Calculated properties

At the r2SCAN ΔSCF level, an In atom (with a share of the trapped electrons; neighbours O at 2.18, 2.18, 2.28 and 2.34 Å; nearest metal In at 3.16 Å; 2.04 Å from the defect) at an O vacancy (charge 0; the missing O was bonded to 3 In and 1 Zn; nearest metals In at 2.0 Å, Zn at 2.4 Å, In at 2.5 Å, In at 2.5 Å and In at 3.0 Å) in amorphous 1:3:6 indium-gallium-zinc oxide (remark: not checked against measurements; a learned potential made the glass; it may ionize in a larger cell) shows a core-electron binding energy shift ΔCEBE of In 3d from the In mean in the defect-free film of -0.57 eV.

According to r2SCAN ΔSCF, an In atom (neighbours O at 2.17, 2.18, 2.20, 2.24 and 2.27 Å; H at 1.84 Å; nearest metal In at 3.22 Å; 1.84 Å from the defect) at interstitial H (charge -1; as H on metal; nearest metals In at 1.8 Å, In at 2.0 Å, Zn at 2.9 Å, Zn at 3.1 Å and In at 3.4 Å) in amorphous In-Zn oxide (In:Zn = 2:1) (remark: not checked against measurements; a learned potential made the glass; usually not the lowest form at this charge; without the cell's charged background, about 0.2 eV higher per unit of positive charge) has a core-electron binding energy shift ΔCEBE of In 3d from the In mean in the defect-free film of -0.29 eV.

At the HSE06 ΔSCF on r2SCAN geometries level, an In atom (with a share of the trapped electrons; neighbours O at 2.18, 2.19, 2.29 and 2.58 Å; nearest metal Zn at 2.72 Å; 2.22 Å from the defect) at an O vacancy holding one H (charge -1; as H on metal; the missing O was bonded to 2 In and 2 Zn; nearest metals Zn at 1.9 Å, In at 2.2 Å, In at 2.3 Å, Zn at 2.3 Å and Zn at 3.0 Å) in amorphous 3:1:1 indium-gallium-zinc oxide (remark: not checked against measurements; a learned potential made the glass; it may ionize in a larger cell; metals trap two of the electrons, and in HSE06 such forms are almost never as stable as charge +1; without the cell's charged background, about 0.2 eV higher per unit of positive charge) shows a core-electron binding energy shift ΔCEBE of In 3d from the In mean in the defect-free film of -0.76 eV.

According to r2SCAN ΔSCF, an In atom (with a share of the trapped electrons; neighbours O at 2.07, 2.17, 2.21 and 2.23 Å; nearest metal Zn at 3.04 Å; 1.83 Å from the defect) at an O vacancy with one H 3.8 Å away (charge -1; as H on metal; the missing O was bonded to 1 Ga and 2 Zn; the metals nearest to the vacant site are In at 1.6 Å, In at 1.8 Å, Zn at 1.9 Å, Zn at 3.5 Å and In at 3.6 Å) in amorphous In-Ga-Zn oxide (In:Ga:Zn = 5:1:3) (remark: not checked against measurements; a learned potential made the glass; it may ionize in a larger cell; metals trap two of the electrons, and in HSE06 such forms are almost never as stable as charge +1; without the cell's charged background, about 0.2 eV higher per unit of positive charge) has a core-electron binding energy shift ΔCEBE of In 3d from the In mean in the defect-free film of -0.55 eV.

At the r2SCAN ΔSCF level, an In atom (with a share of the trapped electrons; neighbours O at 2.06, 2.13, 2.23 and 2.27 Å; nearest metal In at 2.71 Å; 2.03 Å from the defect) at an O vacancy with one H 3.7 Å away (charge -1; as H on metal; the missing O was bonded to 2 In and 1 Ga; the metals nearest to the vacant site are In at 2.0 Å, In at 2.0 Å, In at 3.4 Å, In at 3.4 Å and In at 3.5 Å) in amorphous ternary oxide containing indium and gallium in a mole ratio of 3 to 1 (remark: not checked against measurements; a learned potential made the glass; metals trap two of the electrons, and in HSE06 such forms are almost never as stable as charge +1; without the cell's charged background, about 0.2 eV higher per unit of positive charge) shows a core-electron binding energy shift ΔCEBE of In 3d from the In mean in the defect-free film of -0.25 eV.

According to r2SCAN ΔSCF on HSE06 geometries, an In atom (bonded to 5 O at 2.15 to 2.32 Å and 1 N at 2.27 Å; bonded to the added N; 1.1 Å into the amorphous InGaZnO4 from the interface) at an O vacancy with added N (charge +1; 0.1 Å into the amorphous InGaZnO4 from the interface) in a stack of amorphous Al$_2$O$_3$/amorphous InGaZnO$_4$ heterostructure (remark: atoms' shifts narrowly missed their lab check; one small model of the interface; includes a wider rearrangement of the stack) has an indium 3d binding energy minus its average over the interior of the amorphous InGaZnO$_4$ lacking the defect of 0.04 eV.

At the LAK ΔSCF on r2SCAN geometries level, an In atom (with a share of the trapped electrons; neighbours O at 2.07, 2.18, 2.23 and 2.50 Å; nearest metal Ga at 2.60 Å; 3.67 Å from the defect) at interstitial H (charge -1; as a hydroxyl; nearest metals Ga at 2.6 Å, In at 2.7 Å, Ga at 2.8 Å, Ga at 2.9 Å and Ga at 3.2 Å) in amorphous ternary oxide containing indium and gallium in a mole ratio of 1 to 5 (remark: not checked against measurements; a learned potential made the glass; metals trap two of the electrons, and in HSE06 such forms are almost never as stable as charge +1; includes a lasting rearrangement of the glass; without the cell's charged background, about 0.2 eV higher per unit of positive charge) shows a core-electron binding energy shift ΔCEBE of In 3d from the In mean in the defect-free film of -0.37 eV.

At the r2SCAN ΔSCF level, the nearest metal to an H on metal at an O vacancy holding two H (charge +2) in amorphous In-Ga-Zn oxide (In:Ga:Zn = 3:1:2) (remark: not checked against measurements; a learned potential made the glass; without the cell's charged background, about 0.2 eV higher per unit of positive charge; some sites include a lasting rearrangement of the glass) shows an In 3d core-level shift (CLS) averaged over 4 In sites and referenced to the mean In binding energy in the defect-free film of 0.26 eV, a ΔE$_B$(In 3d) relative to the In average in the defect-free film (minimum of 4 In sites) of -0.09 eV and an In 3d core-level binding energy shift relative to the In average in the defect-free film (maximum over 4 sites where the atom is In) of 0.50 eV.

According to LAK ΔSCF on r2SCAN geometries, an In atom (neighbours O at 2.13, 2.17, 2.19, 2.20 and 2.37 Å; H at 1.91 Å; nearest metal Zn at 2.75 Å; 1.91 Å from the defect) at interstitial H (charge -1; as H on metal; nearest metals In at 1.9 Å, In at 1.9 Å, In at 3.2 Å, In at 3.2 Å and In at 3.5 Å) in amorphous ternary oxide containing indium and zinc in a mole ratio of 5 to 1 (remark: not checked against measurements; a learned potential made the glass; usually not the lowest form at this charge; includes a lasting rearrangement of the glass; without the cell's charged background, about 0.2 eV higher per unit of positive charge) has a core-electron binding energy shift ΔCEBE of In 3d from the In mean in the defect-free film of 0.05 eV.

At the HSE06 ΔSCF on r2SCAN geometries level, an In atom (with a share of the trapped electrons; neighbours O at 2.07, 2.10, 2.17 and 2.27 Å; nearest metal In at 2.78 Å; 2.5 Å from the defect) at interstitial H (charge -1; as a hydroxyl; nearest metals In at 2.5 Å, In at 2.6 Å, In at 2.7 Å, In at 2.9 Å and In at 3.0 Å) in In$_2$O$_3$ (amorphous) (remark: not checked against measurements; a learned potential made the glass; it may ionize in a larger cell; metals trap two of the electrons, and in HSE06 such forms are almost never as stable as charge +1; without the cell's charged background, about 0.2 eV higher per unit of positive charge) shows a core-electron binding energy shift ΔCEBE of In 3d from the In mean in the defect-free film of -0.27 eV.

At the r2SCAN ΔSCF level, an In atom (neighbours O at 2.04, 2.12, 2.22 and 2.24 Å; H at 1.81 Å; nearest metal In at 3.24 Å; 1.81 Å from the defect) at interstitial H (charge -1; as H on metal; nearest metals In at 1.8 Å, In at 2.2 Å, In at 2.5 Å, Ga at 3.0 Å and Ga at 3.2 Å) in amorphous ternary oxide containing indium and gallium in a mole ratio of 1 to 1 (remark: not checked against measurements; a learned potential made the glass; usually not the lowest form at this charge; without the cell's charged background, about 0.2 eV higher per unit of positive charge) shows a core-electron binding energy shift ΔCEBE of In 3d from the In mean in the defect-free film of -0.36 eV.

According to HSE06 ΔSCF, an In atom (bonded to 6 O at 2.14 to 2.37 Å; 2.9 Å from the defect's centre; 2.0 Å into the amorphous In3GaZn2O8 from the interface) at an O vacancy with added H (charge +3; 1.1 Å into the amorphous In3GaZn2O8 from the interface) in a stack of amorphous HfO$_2$/amorphous In$_3$GaZn$_2$O$_8$ heterostructure (remark: atoms' shifts narrowly missed their lab check; one small model of the interface; includes a wider rearrangement of the stack; atoms move off their sites; the passivant doesn't stay bonded at the defect) has an In 3d core-level shift (CLS) referenced to the same atom in the defect-free cell of 0.78 eV.

According to HSE06 ΔSCF on r2SCAN geometries, an In atom (with a share of the trapped electrons; neighbours O at 2.19, 2.24, 2.24 and 2.34 Å; nearest metal Zn at 2.78 Å; 2.46 Å from the defect) at interstitial H (charge -1; as a hydroxyl; nearest metals In at 2.5 Å, Zn at 2.5 Å, Zn at 2.6 Å, Zn at 2.6 Å and Zn at 2.7 Å) in amorphous In-Zn oxide (In:Zn = 1:3) (remark: not checked against measurements; a learned potential made the glass; it may ionize in a larger cell; metals trap two of the electrons, and in HSE06 such forms are almost never as stable as charge +1; includes a lasting rearrangement of the glass; without the cell's charged background, about 0.2 eV higher per unit of positive charge) has a core-electron binding energy shift ΔCEBE of In 3d from the In mean in the defect-free film of -1.12 eV.

At the r2SCAN ΔSCF level, an In atom (neighbours O at 2.09, 2.10, 2.12, 2.17, 2.21 and 2.22 Å; nearest metal Zn at 3.10 Å) in amorphous 1:2:1 indium-gallium-zinc oxide (melt-quench model no. 5, without defects) (remark: not checked against measurements; a learned potential made the glass) shows a core-electron binding energy shift ΔCEBE of In 3d from the In mean in the defect-free film of -0.42 eV.

At the LAK ΔSCF on r2SCAN geometries level, an In atom (with a share of the trapped electrons; neighbours O at 2.10, 2.21, 2.24, 2.29 and 2.37 Å; nearest metal Ga at 3.10 Å; 2.06 Å from the defect) at an O vacancy (charge 0; the missing O was bonded to 2 In and 1 Ga; nearest metals In at 1.9 Å, In at 2.1 Å, Ga at 2.2 Å, In at 3.6 Å and In at 3.6 Å) in amorphous ternary oxide containing indium and gallium in a mole ratio of 2 to 1 (remark: not checked against measurements; a learned potential made the glass; it may ionize in a larger cell) shows a core-electron binding energy shift ΔCEBE of In 3d from the In mean in the defect-free film of -0.21 eV.

At the r2SCAN ΔSCF level, a metal with a share of the trapped electrons at an O vacancy holding one H (charge -1; with two electrons trapped on metals) in amorphous 1:1:2 indium-gallium-zinc oxide (remark: not checked against measurements; a learned potential made the glass; without the cell's charged background, about 0.2 eV higher per unit of positive charge; some sites may ionize in a larger cell; some sites include a lasting rearrangement of the glass; most sites are probably less stable than at charge +1) shows a ΔE$_B$(In 3d) relative to the In average in the defect-free film (mean of the 7 sites coordinated to 3 O) of -0.22 eV and a ΔE$_B$(In 3d) relative to the In average in the defect-free film (mean of the 12 sites coordinated to 4 O) of -0.47 eV.

According to HSE06 ΔSCF, an In atom (bonded to 4 O at 2.07 to 2.25 Å and 1 N at 2.09 Å; bonded to the added N; 1.6 Å into the amorphous InGaZnO4 from the interface) at an O vacancy with 2 N in place of 2 O beside it (charge 0; 1.3 Å into the amorphous InGaZnO4 from the interface) in a stack of model 2 of the amorphous SiO$_2$/amorphous InGaZnO$_4$ heterostructure (remark: atoms' shifts narrowly missed their lab check; one small model of the interface; includes a wider rearrangement of the stack; atoms move off their sites) has an indium 3d binding energy minus its average over the interior of the amorphous InGaZnO$_4$ lacking the defect of 0.24 eV.

At the LAK ΔSCF on r2SCAN geometries level, an In atom (neighbours O at 2.12, 2.12, 2.20, 2.23, 2.27 and 2.30 Å; nearest metal Zn at 2.83 Å) in amorphous 5:1:6 indium-gallium-zinc oxide (melt-quench model no. 5, without defects) (remark: not checked against measurements; a learned potential made the glass) shows a core-electron binding energy shift ΔCEBE of In 3d from the In mean in the defect-free film of -0.13 eV.

According to r2SCAN ΔSCF, an In atom (neighbours O at 2.04, 2.07, 2.09, 2.09 and 2.32 Å; nearest metal Zn at 3.06 Å) in amorphous 2:3:1 indium-gallium-zinc oxide (melt-quench model no. 4, without defects) (remark: not checked against measurements; a learned potential made the glass) has a core-electron binding energy shift ΔCEBE of In 3d from the In mean in the defect-free film of -0.27 eV.

According to PBEsol ΔSCF on HSE06 geometries, an In atom (bonded to 5 O at 2.11 to 2.34 Å; 2.8 Å from the defect's centre; 3.4 Å into the amorphous In2O3 from the interface) at an O vacancy with 2 N in place of 2 O beside it (charge +5; spin moment 1 μB; 0.7 Å into the amorphous In2O3 from the interface) in a stack of amorphous HfO2 on amorphous In2O3 (remark: atoms' shifts narrowly missed their lab check; one small model of the interface; the mean of any spin-split line; includes a wider rearrangement of the stack; an unsure alignment; atoms move off their sites; the defect has rebonded away from its first site) has an In 3d core-level shift (CLS) referenced to the same atom in the defect-free cell of 0.71 eV.

According to r2SCAN ΔSCF, an In atom (with a share of the trapped electrons; neighbours O at 2.18, 2.21, 2.24 and 2.34 Å; nearest metal Zn at 2.72 Å; 3.32 Å from the defect) at interstitial H (charge -1; as a hydroxyl; nearest metals Zn at 2.5 Å, Zn at 2.6 Å, Zn at 2.7 Å, In at 2.9 Å and Zn at 3.2 Å) in amorphous ternary oxide containing indium and zinc in a mole ratio of 1 to 1 (remark: not checked against measurements; a learned potential made the glass; it may ionize in a larger cell; metals trap two of the electrons, and in HSE06 such forms are almost never as stable as charge +1; without the cell's charged background, about 0.2 eV higher per unit of positive charge) has a core-electron binding energy shift ΔCEBE of In 3d from the In mean in the defect-free film of -0.51 eV.

According to r2SCAN ΔSCF, an In atom (with a share of the trapped electrons; neighbours O at 2.11, 2.12 and 2.14 Å; H at 2.25 Å; nearest metal In at 2.87 Å; 1.47 Å from the defect) at an O vacancy with one H 2.3 Å away (charge -1; as H on metal; the missing O was bonded to 3 In; the metals nearest to the vacant site are In at 1.5 Å, In at 1.9 Å, In at 2.3 Å, In at 3.1 Å and In at 3.5 Å) in amorphous 10:1:1 indium-gallium-zinc oxide (remark: not checked against measurements; a learned potential made the glass; it may ionize in a larger cell; metals trap two of the electrons, and in HSE06 such forms are almost never as stable as charge +1; without the cell's charged background, about 0.2 eV higher per unit of positive charge) has a core-electron binding energy shift ΔCEBE of In 3d from the In mean in the defect-free film of -0.22 eV.

At the LAK ΔSCF on r2SCAN geometries level, an In atom (with a share of the trapped electrons; neighbours O at 2.15, 2.25 and 2.32 Å; nearest metal Ga at 2.67 Å; 3.34 Å from the defect) at interstitial H (charge -1; as a hydroxyl; nearest metals Ga at 2.4 Å, Ga at 2.5 Å, In at 2.6 Å, In at 2.9 Å and Ga at 3.3 Å) in amorphous 3:2:1 indium-gallium-zinc oxide (remark: not checked against measurements; a learned potential made the glass; metals trap two of the electrons, and in HSE06 such forms are almost never as stable as charge +1; without the cell's charged background, about 0.2 eV higher per unit of positive charge) shows a core-electron binding energy shift ΔCEBE of In 3d from the In mean in the defect-free film of -0.28 eV.

At the r2SCAN ΔSCF level, the nearest metal to an H on metal at interstitial H (charge -1) in amorphous 2:1:1 indium-gallium-zinc oxide (remark: not checked against measurements; a learned potential made the glass; without the cell's charged background, about 0.2 eV higher per unit of positive charge; some sites aren't minima in HSE06; some sites include a lasting rearrangement of the glass; most sites probably have a lower form) shows an In 3d core-level shift (CLS) averaged over 14 In sites and referenced to the mean In binding energy in the defect-free film of -0.18 eV, a ΔE$_B$(In 3d) relative to the In average in the defect-free film (minimum of 14 In sites) of -0.55 eV, an In 3d core-level binding energy shift relative to the In average in the defect-free film (maximum over 14 sites where the atom is In) of 0.31 eV, a mean In 3d binding-energy shift of the 3 sites coordinated by 4 O and 1 H, referenced to the mean for In in the defect-free film of -0.30 eV and a mean In 3d binding-energy shift of the 10 sites coordinated by 5 O and 1 H, referenced to the mean for In in the defect-free film of -0.18 eV.

According to PBEsol ΔSCF on HSE06 geometries, an In atom (bonded to 4 O at 2.02 to 2.10 Å; 3.0 Å from the defect's centre; 5.4 Å into the amorphous InGa3Zn2O8 from the interface) at an O vacancy with added 2 H (charge +2; 5.9 Å into the amorphous InGa3Zn2O8 from the interface) in a stack of amorphous HfO$_2$/amorphous InGa$_3$Zn$_2$O$_8$ heterostructure (remark: atoms' shifts narrowly missed their lab check; one small model of the interface; includes a wider rearrangement of the stack; atoms move off their sites; the passivant doesn't stay bonded at the defect) has an indium 3d binding energy minus its average over the interior of the amorphous InGa$_3$Zn$_2$O$_8$ lacking the defect of 0.45 eV, an initial-state In 3d CLS vs. the mean line of the defect-free a-InGa$_3$Zn$_2$O$_8$ interior of 0.53 eV and an In 3d final-state shift, referenced to the mean peak position in the interior of the pristine amorphous InGa$_3$Zn$_2$O$_8$ of -0.08 eV.

According to LAK ΔSCF on r2SCAN geometries, an In atom (with a share of the trapped electrons; neighbours O at 2.14, 2.15, 2.18 and 2.32 Å; nearest metal Ga at 2.68 Å; 4.67 Å from the defect) at an O vacancy holding one H (charge -1; as H on metal; the missing O was bonded to 3 Ga; nearest metals Ga at 2.0 Å, Ga at 2.0 Å, Ga at 2.6 Å, In at 3.2 Å and Ga at 3.3 Å) in amorphous ternary oxide containing indium and gallium in a mole ratio of 1 to 2 (remark: not checked against measurements; a learned potential made the glass; metals trap two of the electrons, and in HSE06 such forms are almost never as stable as charge +1; without the cell's charged background, about 0.2 eV higher per unit of positive charge) has a core-electron binding energy shift ΔCEBE of In 3d from the In mean in the defect-free film of -0.69 eV.

At the r2SCAN ΔSCF level, an In atom (with a share of the trapped electrons; neighbours O at 2.04, 2.10 and 2.16 Å; nearest metal In at 2.77 Å; 2.69 Å from the defect) at interstitial H (charge -1; as a hydroxyl; nearest metals Zn at 2.5 Å, Zn at 2.5 Å, In at 2.7 Å, Zn at 2.7 Å and Zn at 2.8 Å) in amorphous 1:1:4 indium-gallium-zinc oxide (remark: not checked against measurements; a learned potential made the glass; metals trap two of the electrons, and in HSE06 such forms are almost never as stable as charge +1; includes a lasting rearrangement of the glass; without the cell's charged background, about 0.2 eV higher per unit of positive charge) shows a core-electron binding energy shift ΔCEBE of In 3d from the In mean in the defect-free film of -0.22 eV.

At the HSE06 ΔSCF on r2SCAN geometries level, the complex formed by interstitial hydrogen and a substitutional indium impurity at the gallium site in beta-gallium(III) oxide (charge +1, on the Ga site with 6 O at 1.94 to 2.07 Å, atom: In with 6 O at 2.06 to 2.26 Å, part of the defect) (remark: such values missed their lab check, which had only other elements) shows an In 3d binding energy minus that of indium substituting for gallium in charge state 0 of 0.74 eV.

According to PBEsol ΔSCF on r2SCAN geometries, Si on Ga's site next to a vacancy of As in CuAu-I ordered InGaAs2 (P-4m2) (In and Ga in alternate (001) planes (the real alloy is mostly random), charge 0, atom: In with 3 As at 2.69 to 2.76 Å and 1 In at 2.95 Å, 2.1 Å from the defect) (remark: such values missed their lab check, which had only other elements; one k-point can split like atoms by about 0.3 eV; less sure, as charge may have moved towards the hole) has an In 3d binding energy shift with respect to the pristine bulk of -0.13 eV.

According to HSE06 ΔSCF on r2SCAN geometries, the complex formed by a substitutional indium impurity at the cadmium site and a substitutional chlorine impurity at the tellurium site in CdTe (cadmium telluride) (charge 0, atom: In with 3 Te at 3.10 Å and 1 Cl at 3.31 Å, part of the defect) (remark: such values missed their lab check, which had only other elements) has an In 3d binding energy minus that of indium substituting for cadmium in charge state +1 of -1.33 eV.

At the r2SCAN ΔSCF level, an In atom (neighbours O at 2.08, 2.13, 2.16, 2.18, 2.29 and 2.33 Å; nearest metal In at 3.14 Å) in amorphous 2:1:3 indium-gallium-zinc oxide (melt-quench model no. 5, without defects) (remark: not checked against measurements; a learned potential made the glass) shows a core-electron binding energy shift ΔCEBE of In 3d from the In mean in the defect-free film of -0.27 eV.

At the r2SCAN ΔSCF level, an In atom (neighbours O at 2.08, 2.09, 2.10, 2.17, 2.38 and 2.39 Å; nearest metal Zn at 2.94 Å; 2.59 Å from the defect) at interstitial H (charge +1; as a hydroxyl; nearest metals Zn at 2.3 Å, In at 2.6 Å, Ga at 2.8 Å, Zn at 2.9 Å and Ga at 2.9 Å) in amorphous 1:3:2 indium-gallium-zinc oxide (remark: not checked against measurements; a learned potential made the glass; includes a lasting rearrangement of the glass; without the cell's charged background, about 0.2 eV higher per unit of positive charge) shows a core-electron binding energy shift ΔCEBE of In 3d from the In mean in the defect-free film of -0.09 eV.